First-principles data

Compound  Symmetry  Case  Method  Remark  no. of unpaired electrons for defect charge 0  no. of unpaired electrons for defect charge -1  no. of unpaired electrons for defect charge -2  on-site magnetic moment of Zn in the 0 charge state, integrated over the PAW sphere [μ_B]
alpha-silicon nitride  P31c  Zn at the Si position (Zn_Si), on the 6c site with 4 N neighbours at a mean 1.73 Å  r2SCAN meta-GGA  the spin is unsure  2  1  0.0  0.07